## bare a-InGaZnO$_4$ surface, C atom (in C2H6Al; bonded to 3 H and Al) of reacted AlMe3 (split into C2H6Al (on O and Zn) and CH3 (on In)), surface coverage 0.86 nm⁻²
PBEsol ΔSCF on r2SCAN+rVV10 geometries results
remark: its lab check passed, but had no case like this; one small patch, and a learned potential made the glass; other products may be lower
core-level C 1s binding energy (from the vacuum level of the adsorbate-free surface, calibrated to one measured line): 289.11 eV

## α-cristobalite SiO$_2$(101) surface with 4.9 single silanol groups per nm², Mo atom (in CHCl3MoO2; bonded to 2 O and 3 Cl, and to O of the surface) of the adsorbed product of the step O-MoCl4* + HCOOH → O-MoCl3(O2CH)* + HCl (earlier: MoCl5 binds at O-H and loses Cl as HCl), surface coverage 0.61 nm⁻²
PBEsol ΔSCF on r2SCAN+rVV10 geometries results
remark: not checked against measurements; the product may have lower forms; less sure, as electrons probably drifted into a level that the hole pulls down; about the mean of a spin-split line; functionals disagree widely; less sure for a transition metal in a compound
core-level Mo 3d5/2 binding-energy shift (relative to Mo bonded to 6 C in gaseous hexacarbonylmolybdenum): 3.32 eV